First-principles data

| compound | symmetry | system | method | result |
|---|---|---|---|---|
| Fe3Ge | #225 | iron-site indium (next to 4 Fe and 4 Ge), with 8.33% indium | PBEsol | a 5.767 Å; avg. dopant–NN distance (8 neighbors) 2.626 Å; ΔV_atom/V_atom 7.373 % |
| Cu2Al(001) surface | #63 | 4.2 Å thick film | PBEsol | electronic DOS in a window of about ±0.2 eV centered on the Fermi energy 0.503 states/eV per atom |